crystal	space group	theory	result
Sc<sub>4</sub>CuC<sub>2</sub>	Cmcm	DFT (r2SCAN)	n(Sc 3d) per atom summed over filled states 1.7; band center ε_3d − E<sub>F</sub> of occupied Sc states -1.88 eV; n(Cu 3d) per atom summed over filled states 9.7; band center ε_3d − E<sub>F</sub> of occupied Cu states -3.31 eV; n(C 2p) per atom summed over filled states 3.5; band center ε_2p − E<sub>F</sub> of occupied C states -1.97 eV
C16H13NO5S2Se	P21	r2SCAN+rVV10	n(C 2p) per atom summed over filled states 2.8; occupied C 2p band center relative to the valence band maximum -4.87 eV; n(H 1s) per atom summed over filled states 0.7; occupied H 1s band center relative to the valence band maximum -5.84 eV; n(O 2p) per atom summed over filled states 4.7; occupied O 2p band center relative to the valence band maximum -3.49 eV